When an O vacancy with added N near the interface of amorphous Al2O3 on amorphous In3GaZn2O8 (0.4 Å into the amorphous Al2O3 from interface 2) is calculated with r²SCAN (remark: one site in one model; shallow levels aren't counted; includes a wider rearrangement of the stack), the q(EF = E_VBM), a-In3GaZn2O8 is 4 e and the charge state of lowest formation energy at the conduction band minimum of amorphous In3GaZn2O8 is -1 e.
When O vacancy with added N near the amorphous HfO2/amorphous In3GaZn2O8 interface (0.1 Å deep in a-HfO2, measured from interface 1) is calculated with HSE (remark: one site in one model; shallow levels aren't counted; includes a wider rearrangement of the stack), the q(EF = E_VBM), a-In3GaZn2O8 is 4 e and the charge state of lowest formation energy at the conduction band minimum of amorphous In3GaZn2O8 is -1 e.